Calculated properties

optB88-vdW on rev-vdW-DF2 geometries gives an ordered monolayer of the thiol C6HF5S (R-SH → RS* + ½ H2, R = pentafluorophenyl) on bare Ir(111) (3.93 molecules per nm², 2 per cell) (remark: not checked against measurements; noisy by about 0.05 eV) a φ (uncoated substrate) of 5.78 eV.
optB88-vdW on rev-vdW-DF2 geometries gives an ordered monolayer of the carboxylic acid C7HF5O2 (R-COOH → RCOO* + ½ H2, R = pentafluorophenyl) on bare Al(111) (3.63 molecules per nm², 2 per cell) (remark: not checked against measurements; noisy by about 0.05 eV) a φ (uncoated substrate) of 4.21 eV.
optB88-vdW on rev-vdW-DF2 geometries predicts that an ordered monolayer of the alkyne C12H5F17 (R-C≡CH → RCC* + ½ H2, R = 1H,1H,2H,2H-perfluorodecyl) on clean silver (111) surface (molecular coverage 2.78 nm⁻², 1 per periodic cell) (remark: not checked against measurements; noisy by about 0.05 eV) has a φ (uncoated substrate) of 4.79 eV.
optB88-vdW on rev-vdW-DF2 geometries gives an ordered monolayer of the thiol C11H24OS (R-SH → RS* + ½ H2, R = 11-hydroxyundecyl) on clean tantalum (110) surface (molecular coverage 3.72 nm⁻², 2 per periodic cell) (remark: not checked against measurements; noisy by about 0.05 eV) a φ (uncoated substrate) of 4.99 eV.